First-principles data

Within LAK on r2SCAN geometries, BAs (F-43m) with C on 1.56% of the B sites (5.7×10²⁰ cm⁻³) (periodic array of neutral dopants, at the undoped r2SCAN lattice, no spin-orbit coupling) (remark: not checked against measurements) is found to have a calculated energy gap of the pure host crystal of 1.719 eV.
Within DFT-r2SCAN, Se-doped BP (F-43m, 6.7×10²⁰ cm⁻³, 1.56% of P sites substituted) (periodic array of neutral dopants, at the undoped r2SCAN lattice, no spin-orbit coupling) (remark: not checked against measurements) is found to have a calculated energy gap of the pure host crystal of 1.411 eV.
P3̅m1 HfS2 with As at 6.2×10²⁰ cm⁻³ on 2.08% of S sites (bulk layered crystal, periodic array of neutral dopants, at the undoped r2SCAN+rVV10 lattice, no spin-orbit coupling) was studied in HSE06 on r2SCAN+rVV10 geometries (remark: not checked against measurements), where its calculated energy gap of the pure host crystal equals 1.855 eV and its calculated doped-supercell band gap (filled to empty bands, sampled k-points) equals 0.769 eV.
Within LAK on r2SCAN geometries, Cd-substituted Si3Ge (P-4m2, 6.25% of Ge atoms replaced, dopant density 7.5×10²⁰ cm⁻³) (ordered alloy, periodic array of neutral dopants, at the undoped r2SCAN lattice, no spin-orbit coupling) (remark: not checked against measurements) is found to have a calculated energy gap of the pure host crystal of 0.929 eV.
InGaZnO4 (R3m) with Mn on 11.1% of the In sites (1.4×10²¹ cm⁻³) (crystal with Ga and Zn in separate layers, periodic array of neutral dopants, at the undoped r2SCAN lattice, no spin-orbit coupling) was studied in HSE06 on r2SCAN geometries (remark: not checked against measurements), where its calculated energy gap of the pure host crystal equals 2.995 eV.
Within HSE06 on r2SCAN geometries, Ga-doped diamond (Fd-3m) with [Ga] = 2.8×10²¹ cm⁻³ (1.56 at.% on C sites) (periodic array of neutral dopants, at the undoped r2SCAN lattice, no spin-orbit coupling) (remark: not checked against measurements) is found to have a calculated energy gap of the pure host crystal of 5.295 eV.
Within TASK on r2SCAN geometries, C-doped InSb (F-43m, 9.0×10²⁰ cm⁻³, 6.25% of In sites substituted) (periodic array of neutral dopants, at the undoped r2SCAN+rVV10 lattice, no spin-orbit coupling) (remark: not checked against measurements) is found to have a calculated energy gap of the pure host crystal of 0.421 eV.
Se-doped GaSb (F-43m, 5.5×10²⁰ cm⁻³, 3.12% of Sb sites substituted) (periodic array of neutral dopants, at the undoped r2SCAN+rVV10 lattice, no spin-orbit coupling) was studied in TASK on r2SCAN geometries (remark: not checked against measurements), where its calculated energy gap of the pure host crystal equals 0.891 eV.
Within TASK on r2SCAN geometries, P63mc ZnO containing 2.6×10²¹ cm⁻³ of Hf_Zn substitutional defects (6.25% of Zn sites) (periodic array of neutral dopants, at the undoped r2SCAN lattice, site symmetry 3m, no spin-orbit coupling) (remark: not checked against measurements) is found to have a calculated energy gap of the pure host crystal of 2.068 eV.
Within HSE06 on r2SCAN geometries, diamond (Fd-3m) with Bi on 0.781% of the C sites (1.4×10²¹ cm⁻³) (periodic array of neutral dopants, at the undoped r2SCAN lattice, no spin-orbit coupling) (remark: not checked against measurements) is found to have a calculated energy gap of the pure host crystal of 5.295 eV.
Within DFT-r2SCAN, heavily titanium-doped 4H-SiC (P6_3mc) with 1.56% silicon-site substitution (7.6×10²⁰ cm⁻³) (periodic array of neutral dopants, site beside 4 C (quasi-cubic), at the undoped r2SCAN lattice, site symmetry 3m, no spin-orbit coupling) (remark: not checked against measurements) is found to have a calculated energy gap of the pure host crystal of 2.605 eV.
R3m-phase InGaZnO4 doped on the Zn site at B/(B + Zn) = 11.1 at.% (1.4×10²¹ B atoms/cm³) (crystal with Ga and Zn in separate layers, periodic array of neutral dopants, at the undoped r2SCAN lattice, site symmetry m, no spin-orbit coupling) was studied in HSE06 on r2SCAN geometries (remark: not checked against measurements), where its calculated energy gap of the pure host crystal equals 2.995 eV.
Within HSE06 on r2SCAN geometries, a 3C-SiC crystal (F-43m) with 1.5×10²¹ thallium atoms per cubic centimeter incorporated on 3.12% of its carbon sites (periodic array of neutral dopants, at the undoped r2SCAN lattice, no spin-orbit coupling) (remark: not checked against measurements) is found to have a calculated energy gap of the pure host crystal of 2.223 eV.
P63mc GaN containing 2.7×10²¹ cm⁻³ of P_N substitutional defects (6.25% of N sites) (periodic array of neutral dopants, at the undoped r2SCAN lattice, no spin-orbit coupling) was studied in LAK on r2SCAN geometries (remark: not checked against measurements), where its calculated energy gap of the pure host crystal equals 2.704 eV and its calculated doped-supercell band gap (filled to empty bands, sampled k-points) equals 2.025 eV.
Within DFT-r2SCAN, P63mc AlN containing 1.3×10²¹ cm⁻³ of Y_Al substitutional defects (2.78% of Al sites) (periodic array of neutral dopants, at the undoped r2SCAN lattice, no spin-orbit coupling) (remark: not checked against measurements) is found to have a calculated energy gap of the pure host crystal of 4.882 eV.
Within LAK on r2SCAN geometries, Sn-doped InSb (F-43m, 2.3×10²⁰ cm⁻³, 1.56% of In sites substituted) (periodic array of neutral dopants, at the undoped r2SCAN+rVV10 lattice, no spin-orbit coupling) (remark: not checked against measurements) is found to have a calculated energy gap of the pure host crystal of 0.346 eV.